r2SCAN+rVV10 predicts that the reaction Si-N + HCl → Si-Cl + H-N of one molecule with one Si-N bond in hydrogenated a-SiCN containing 21 atom % H (Si₄₆N₃₂C₂₆H₂₈ supercell) (at the bond with the lowest TS energy found) (remark: barely checked against measurements; the glass is a bond-switching model; this glass's gap and easiest reactions may be those of defects; probably about 0.2 eV too low, to judge by coupled cluster on molecules; the molecule may have easier ways to react; the attacked bond doesn't fully break) has a reaction barrier measured from the molecule's most stable state beside the bond of 0.17 eV. LDA on PBEsol geometries predicts that random substitution of aluminum by rhenium in cubic RuAl (ruthenium aluminide) [Pm3̄m] (concentration 24% on the aluminum sublattice, 11.8 per 100 sites overall) has a density of states at the Fermi level of 0.41 states/(eV atom). PBEsol predicts that the band of the wag of SiH2 bonded to two O (mixed with the antisymmetric Si-O stretch of O bonded to Ga and Si; one mode per cell) at the reacting site after the step O-H* + O-SiH2(NEt2)* → (O)2SiH2* + HNEt2 (earlier: SiH2(NEt2)2 binds at O-H and loses NEt2 as HNEt2) on amorphous InGaZnO4 with 6.9 OH per nm² (1.2 nm² cell) (remark: such values missed their lab check in r2SCAN+rVV10; one small patch, and a learned potential made the glass; the product may have lower forms) has a harmonic normal-mode frequency of 890 1/cm. r2SCAN predicts that an extra Br atom in amorphous Ta2N (in one cell, at the highest saddle of the easiest endless path, with nearby atoms Ta 2.53, Ta 2.59, Ta 2.61, Ta 2.64, Ta 2.72, Ta 2.78, Ta 2.84 Å away, without zero-point energy) (remark: not checked against measurements; a cell of the glass isn't fully settled; the settled glass's own saddles weren't calculated, which makes the barrier unsure; a most stable site has a host atom moved to another place, and a lower one may have been missed; for H in metallic glasses such barriers are mostly above the measured ones; a learned potential made the glass) has an Ea for diffusion of 3.66 eV. HISS predicts that an O vacancy close to the o-HfO₂(100)/a-SiO₂ heterointerface (a-SiO₂ side, 5.7 Å from interface 1, site with 2 Si nearest neighbors) (remark: one site in one model; a metastable level in HSE06; includes a wider rearrangement of the stack; the same calculation in HSE06 missed its lab check) has a defect charge transition energy (+2/+1) above the valence band edge of orthorhombic HfO₂ of 3.69 eV and a defect charge transition energy (+1/0) above the valence band edge of orthorhombic HfO₂ of 2.44 eV. r2SCAN predicts that C substituting for Si at the coincidence interface of C54 TiSi2(001) with bcc Ta(110) (substituting on the most compressed Si site, one solute atom per 1.18 nm², matched at 6:15 surface cells, rotated by 10.7°, Ta strained by 1.6% and 0.2%, with a the shortest axis and c the longest) (remark: not checked against measurements; an idealized interface, with no sites tried inside the Ta; it has split into two defects; the solute relaxes over 1 Å off that site) has a segregation energy from its most stable form, off the lattice sites beside an empty Si site, in bulk TiSi2 (negative if bound) of -3.37 eV. r2SCAN predicts that cubic GaSb (gallium antimonide) [F4̄3m] (uniaxial strain εzz, z ⊥ (100), εxx = εyy = εxy = 0) has a length of the most stretched Ga–Sb bond at 33% tensile strain of 2.978 Å, a length of the most stretched Ga–Sb bond at 36% tensile strain of 3.009 Å, a length of the most stretched Ga–Sb bond at 39% tensile strain of 3.041 Å and a length of the most stretched Ga–Sb bond at 42% tensile strain of 3.074 Å. transition-state theory with Eckart tunneling on PW6B95-D3(BJ)//ωB97X-D3(BJ) gives BBr₃ + SiH₂Cl₂ → BBr₂SiHCl₂ + HBr (silylation, gas phase) (remark: not checked against measurements) a common logarithm of the high-pressure limiting rate coefficient in cm³ molecule⁻¹ s⁻¹ at 100 °C of -34.8, a common logarithm of the high-pressure limiting rate coefficient in cm³ molecule⁻¹ s⁻¹ at 200 °C of -30.6, a common logarithm of the high-pressure limiting rate coefficient in cm³ molecule⁻¹ s⁻¹ at 300 °C of -27.8 and a common logarithm of the high-pressure limiting rate coefficient in cm³ molecule⁻¹ s⁻¹ at 400 °C of -25.8. HISS + transition-state theory with r2SCAN prefactors gives amorphous indium zinc oxide (In:Zn = 1:3 in atomic ratio) with interstitial oxygen (average over sites) (remark: a learned potential made the glass; not checked against measurements; it may sooner change its charge at most sites; a lower hop is often missed) a log₁₀(k/s⁻¹) for lowest-barrier transfer of the O–O bond to a new O pair, q = 0, 100 °C of -10.9, a log₁₀(k/s⁻¹) for lowest-barrier transfer of the O–O bond to a new O pair, q = 0, 250 °C of -4.0 and a log₁₀(k/s⁻¹) for lowest-barrier transfer of the O–O bond to a new O pair, q = 0, 400 °C of -0.2. HSE06 at r2SCAN's lattice predicts that a carbon–magnesium defect pair (C_O–Mg_Al) in alpha-alumina (charge 0, C1 symmetry, local vibrational mode: the only one) (remark: its lab check passed, but had no case like this) has a mode frequency (harmonic) of 937 1/cm. rev-vdW-DF2 predicts that an adlayer of CHC on the Al-terminated (110) facet of ZrAl₃ in the D0₂₃ structure (A = 1.47 nm²) (remark: the surface itself rearranges) has a work function of the adsorbate-covered surface at 11.6 per nm² of 3.50 eV and a mean Bader charge per adsorbate at 11.6 per nm² of -2.03 e. HISS predicts that the V_O + 2F defect close to the β-Ga₂O₃(2̄01)/amorphous Al₂O₃ interface (β-Ga₂O₃, 1.1 Å from interface 1) (remark: one site in one model; includes a wider rearrangement of the stack; not checked against measurements) has an EB (positive = exothermic binding) from 2 atomic F, same charge +2 on both sides of the reaction of 7.00 eV, a binding energy (positive if bound) relative to 2 free F atoms (Fermi level at the VBM of β-Ga2O3) of 7.00 eV and a binding energy (positive if bound) relative to 2 free F atoms (Fermi level at mid-gap of β-Ga2O3) of 7.00 eV. transition-state theory with Eckart tunneling on r2SCAN-D4//ωB97X-D3(BJ) predicts that the gas-phase reaction Ta(NH₂)Br₄ + NH₃ → Ta(NH₂)₂Br₃ + HBr (remark: the same calculation in ωB97M-V missed its lab check on rates) has a common logarithm of the high-pressure limiting rate coefficient in cm³ molecule⁻¹ s⁻¹ at 100 °C of -17.0, a common logarithm of the high-pressure limiting rate coefficient in cm³ molecule⁻¹ s⁻¹ at 200 °C of -16.3, a common logarithm of the high-pressure limiting rate coefficient in cm³ molecule⁻¹ s⁻¹ at 300 °C of -15.8 and a common logarithm of the high-pressure limiting rate coefficient in cm³ molecule⁻¹ s⁻¹ at 400 °C of -15.5. r2SCAN gives an O atom (bonded to 3 Ga; 3.54 Å from the defect) at an O vacancy (charge 0; the missing O was bonded to 2 Ga and 1 Zn; nearest metals Zn at 1.3 Å, Ga at 1.5 Å, Ga at 2.9 Å, Ga at 3.2 Å and Ga at 3.3 Å) in amorphous In-Ga-Zn oxide (In:Ga:Zn = 1:4:1) (remark: not checked against measurements; a learned potential made the glass; with the core hole its sign may differ) a ΔEB(O 1s, initial state) with respect to the pristine-film O average of 0.83 eV and an O 1s BE shift (initial state only, same atom, defective minus pristine) of -0.07 eV. ωB97M-V/SMD//B3LYP-D4 predicts that aqueous Zr-O scission with H₃PO₄ as the etching species (Zr(OH)₃-OZr(OH)₃ cluster for ZrO₂) (plus 2 explicit H2O, etchant conc. 1 M, route beginning with attachment of the incoming group to the metal) (remark: this method missed its lab check; includes the metal's uptake of water; the metal may hold too few waters; forms with a further bridge, which can be much lower, were left out) has a reactant complex (RC) electronic energy relative to infinitely separated reactants of -149.9 kJ mol⁻¹, a TS1 electronic energy relative to the free reactants (Zr-O bond forms) of -134.0 kJ mol⁻¹, a relative electronic energy of IM1 with the bond uncleaved and a new non-water group on the metal center (separated reactants as zero) of -185.3 kJ mol⁻¹, an electronic energy of the second transition state (hydrogen transfer) with respect to the isolated reactants of -160.0 kJ mol⁻¹, an electronic energy change from separated reactants to the second intermediate, in which the metal has gained a ligand other than water and the bond is still intact of -190.3 kJ mol⁻¹ and an electronic energy change from the separated reactants to the third transition state, in which a new Zr–O bond is formed of -188.1 kJ mol⁻¹. HISS predicts that a sulfur antisite on the zinc site in zincblende zinc sulfide [F4̄3m] (total magnetic moment 1 μB for q = +1 and 0 μB for q = 0) (remark: such values missed their lab check) has an emission FWHM at 0 K for electron capture in charge state +1 of 0.21 eV.